Computed values

Within DFT (PBEsol), a (1 0 0)-oriented surface of LiAgSO4 (I-4, No. 82) (5.1-Å-thick slab) is found to have a surface formation energy of 0.30 J/m^2.
A (1 0 0)-oriented surface of Fe7Si (I4/mmm, No. 139) (3.9-Å-thick slab) was studied in r2SCAN meta-GGA (remark: doubtful: it includes the strain energy of another functional's geometry), where its surface formation energy equals 2.32 J/m^2.
Within DFT-LDA, a (1 1 0)-oriented surface of Ca5Zn4Ge (P4/mmm, No. 123) (10.1-Å-thick slab) (remark: doubtful: it includes the strain energy of another functional's geometry) is found to have a surface formation energy of 1.00 J/m^2.
Within DFT (PBEsol), a (0 1 0)-oriented surface of ordered In0.5Ga0.5As0.5Sb0.5 (Cm, No. 8) (8.6-Å-thick slab) is found to have a surface formation energy of 0.47 J/m^2.
Within r2SCAN meta-GGA, a (0001)-oriented surface of Mg3YSc3 (P6_3/m, No. 176) (5.2-Å-thick slab) is found to have a surface formation energy of 1.06 J/m^2.
A (0 0 1)-oriented surface of ZrCoSi (Pnma, No. 62) (7.0-Å-thick slab) was studied in r2SCAN meta-GGA, where its surface formation energy equals 2.67 J/m^2.
A (11-20)-oriented surface of BaAg2 (P6/mmm, No. 191) (14.4-Å-thick slab) was studied in r2SCAN+SOC (remark: doubtful: it includes the strain energy of another functional's geometry), where its surface formation energy equals 0.67 J/m^2.
The (100) surface of Sc4CS3 (I4/mmm) (7.6 Å film) was studied in DFT (PBEsol), where its surface formation energy equals 0.69 J/m^2.
The (100) surface of Fe3Pt4Ni2 (C2/m) (7.8 Å film) was studied in AM05 (remark: doubtful: it includes the strain energy of another functional's geometry), where its surface formation energy equals 2.63 J/m^2.
A (10-11)-oriented surface of Pt2Ag (P-3m1, No. 164) (13.6-Å-thick slab) was studied in HISS (remark: doubtful: it includes the strain energy of another functional's geometry), where its surface formation energy equals 1.73 J/m^2.
Within MACE-MPA-0 (machine-learned potential), a (1 1 0)-oriented surface of Y3Cu4Zn2 (C2/m, No. 12) (11.6-Å-thick slab) is found to have a surface formation energy of 1.08 J/m^2.
Within DFT (PBEsol), a (1 0 1)-oriented surface of CdCoOS (P4/nmm, No. 129) (10.2-Å-thick slab) is found to have a surface formation energy of 0.70 J/m^2.
A (0 0 1)-oriented surface of AgCuSb (P4/nmm, No. 129) (12.6-Å-thick slab) was studied in r2SCAN meta-GGA, where its surface formation energy equals 0.50 J/m^2.
A (1 0 0)-oriented surface of HfTaSi (P4/nmm, No. 129) (5.7-Å-thick slab) was studied in DFT-LDA (remark: doubtful: it includes the strain energy of another functional's geometry), where its surface formation energy equals 2.95 J/m^2.
Within r2SCAN+SOC, a (11-20)-oriented surface of CaLaPTe (R3m, No. 160) (19.5-Å-thick slab) (remark: doubtful: it includes the strain energy of another functional's geometry) is found to have a surface formation energy of 0.94 J/m^2.
Within BEEF-vdW, the (100) surface of Ti2Ag (I4/mmm) (5.8 Å film) (remark: doubtful: it includes the strain energy of another functional's geometry) is found to have a surface formation energy of 1.70 J/m^2.
Within DFT (PBEsol), the (10-10) surface of WRu5 (P-62m) (4.1 Å film) is found to have a surface formation energy of 3.49 J/m^2.
Within r2SCAN+D3(BJ)-ATM, the (110) surface of IrPtSi (F-43m) (6.0 Å film) (remark: doubtful: it includes the strain energy of another functional's geometry) is found to have a surface formation energy of 2.48 J/m^2.
A (11-20)-oriented surface of CaYPt4Sn2 (P-6m2, No. 187) (4.5-Å-thick slab) was studied in PET-MAD-S 1.6 (machine-learned potential), where its surface formation energy equals 1.11 J/m^2.
Within r2SCAN meta-GGA, a (0 0 1)-oriented surface of SrMoO4 (P2_1/c, No. 14) (10.5-Å-thick slab) is found to have a surface formation energy of 0.39 J/m^2.
The (11-20) surface of LaPdCuGa (R3m) (4.3 Å film) was studied in AM05 (remark: doubtful: it includes the strain energy of another functional's geometry), where its surface formation energy equals 1.30 J/m^2.
Within HSE06 hybrid DFT, a (1 1 0)-oriented surface of V2Rh3 (Immm, No. 71) (4.3-Å-thick slab) (remark: doubtful: it includes the strain energy of another functional's geometry) is found to have a surface formation energy of 2.14 J/m^2.
The (010) surface of La3Ni4Ga2 (C2/m) (6.3 Å film) was studied in PET-OMat-S (machine-learned potential), where its surface formation energy equals 1.06 J/m^2.
The (11-20) surface of InBP2 (R3m) (7.3 Å film) was studied in DFT (PBEsol), where its surface formation energy equals 0.19 J/m^2.
A (1 0 0)-oriented surface of ScCoNiGe2 (I-4m2, No. 119) (7.6-Å-thick slab) was studied in PET-OMat-S (machine-learned potential), where its surface formation energy equals 1.46 J/m^2.
Within r2SCAN meta-GGA, a (1 0 0)-oriented surface of Cs2CaCl2I2 (I4/mmm, No. 139) (8.1-Å-thick slab) is found to have a surface formation energy of 0.21 J/m^2.
The (110) surface of Ca4ZnAl (P4/mmm) (10.4 Å film) was studied in MACE-MPA-0 (machine-learned potential), where its surface formation energy equals 0.55 J/m^2.
Within DFT (PBEsol), a (10-11)-oriented surface of Li2CeN2 (P-3m1, No. 164) (5.4-Å-thick slab) is found to have a surface formation energy of 0.76 J/m^2.
The (100) surface of CdHg2ZnS4 (I-42m) (14.3 Å film) was studied in DFT (PBEsol), where its surface formation energy equals 0.69 J/m^2.
Within rSCAN, a (0001)-oriented surface of Te (P3_121, No. 152) (7.9-Å-thick slab) is found to have a surface formation energy of 0.54 J/m^2.
A (11-20)-oriented surface of MnRh3Ga2 (P-3m1, No. 164) (8.5-Å-thick slab) was studied in HSEsol (remark: doubtful: it includes the strain energy of another functional's geometry), where its surface formation energy equals 2.11 J/m^2.
Within EAM (force field), the (100) surface of Ta8Pd (I4/mmm) (9.6 Å film) is found to have a surface formation energy of 2.54 J/m^2.